## ZnPd2LaMg (space group No. 119)
PET-OMat-S (machine-learned potential) results
remark: without LO-TO splitting
highest zone-center phonon: 245 cm-1

## Sr2Cu2Zn (space group Immm)
PBEsol results
remark: without LO-TO splitting
highest zone-center phonon: 220 cm-1

## Hf4C2SiGe (space group No. 187)
PBEsol results
remark: without LO-TO splitting
highest zone-center phonon: 599 cm-1

## ZnPt2TiLa (space group No. 119)
PBEsol results
remark: without LO-TO splitting
highest zone-center phonon: 228 cm-1

## RhLaAsO (space group No. 129)
PBEsol results
remark: without LO-TO splitting
highest zone-center phonon: 419 cm-1

## RbCaCO3F (space group P-6m2)
PBEsol results
remark: without LO-TO splitting
highest zone-center phonon: 1462 cm-1

## Mg6Si2N (space group Fm-3m)
BEEF-vdW results
remark: without LO-TO splitting
highest zone-center phonon: 522 cm-1

## Sc3Zn7Ga2 (space group C2/m)
PBEsol results
remark: without LO-TO splitting
highest zone-center phonon: 268 cm-1

## NbSiC2 (space group No. 31)
PBEsol results
remark: without LO-TO splitting
highest zone-center phonon: 748 cm-1

## Hg3STe2 (space group I-4m2)
PET-OMat-S (machine-learned potential) results
remark: without LO-TO splitting
highest zone-center phonon: 193 cm-1

## Hf3TaMn4 (space group P4/mmm)
r2SCAN results
remark: doubtful; without LO-TO splitting
highest zone-center phonon: 270 cm-1

## Sn2CdBeAs4 (space group No. 82)
PBEsol results
remark: without LO-TO splitting
highest zone-center phonon: 489 cm-1

## Bi2SnCd (space group No. 122)
PET-OMAD-S (machine-learned potential) results
remark: without LO-TO splitting
highest zone-center phonon: 145 cm-1

## SrBa2S3 (space group No. 164)
AM05 results
remark: without LO-TO splitting
highest zone-center phonon: 245 cm-1

## GaNiLa (space group No. 194)
PET-OMat-S (machine-learned potential) results
remark: doubtful: it relaxed to a cell whose proportions differ from the given one's by over 8%; without LO-TO splitting
highest zone-center phonon: 184 cm-1

## Mg2Pb3S4Se (space group R-3m)
PET-MAD-S 1.6 (machine-learned potential) results
remark: without LO-TO splitting
highest zone-center phonon: 329 cm-1

## Sn3Au3In (space group No. 148)
SevenNet-0 (machine-learned potential) results
remark: without LO-TO splitting
highest zone-center phonon: 130 cm-1

## Sn2Ir2Zn (space group No. 164)
PBEsol results
remark: without LO-TO splitting
highest zone-center phonon: 194 cm-1

## MoW3Nb (space group No. 42)
MACE-MPA-0 (machine-learned potential) results
remark: without LO-TO splitting
highest zone-center phonon: 223 cm-1

## AlFe2 (space group No. 164)
MACE-MPA-0 (machine-learned potential) results
remark: without LO-TO splitting
highest zone-center phonon: 320 cm-1

## Pt3Cu4 (space group R3m)
MEAM (force field) results
remark: without LO-TO splitting
highest zone-center phonon: 210 cm-1

## Nb3TaC2 (space group No. 31)
PET-MAD-S 1.6 (machine-learned potential) results
remark: without LO-TO splitting
highest zone-center phonon: 623 cm-1

## SnRh2Y (space group No. 194)
PBEsol results
remark: without LO-TO splitting
highest zone-center phonon: 205 cm-1

## Pt2TaSe3Te3 (space group No. 8)
PBEsol results
remark: without LO-TO splitting
highest zone-center phonon: 250 cm-1